Computed values

Mn3 P1 in #63, (001) facet, t_film = 6.9 Å | DFT-HSE06 (remark: not the ground state; doubtful: it includes the strain energy of another functional's geometry) | surface energy per unit area 0.50 J/m2
Co1 Rh1 in #10, (001) facet, t_film = 6.3 Å | PET-OMat-S (machine-learned potential) | surface energy per unit area 1.89 J/m2
Mg5 P4 Sr1 in #164, (11-20) facet, t_film = 8.4 Å | DFT-r2SCAN | surface energy per unit area 0.93 J/m2
MgZnGa in P-6m2, (11-20) surface, 10.8 Å film | HSEsol (remark: doubtful: it includes the strain energy of another functional's geometry) | surface energy per unit area 0.95 J/m2
Mg1 Ru2 Ta1 in #225, (110) facet, t_film = 6.6 Å | DFT (LDA) (remark: doubtful: it includes the strain energy of another functional's geometry) | surface energy per unit area 2.57 J/m2
La2 O1 Sn1 in #129, (100) facet, t_film = 9.4 Å | SOGGA (remark: doubtful: it includes the strain energy of another functional's geometry) | surface energy per unit area 1.02 J/m2
Co5Pd in P-3m1, (10-10) surface, 4.4 Å film | MEAM (force field) | surface energy per unit area 2.06 J/m2
Al1 Au4 Y5 in #123, (110) facet, t_film = 7.5 Å | r²SCAN+SOC | surface energy per unit area 1.11 J/m2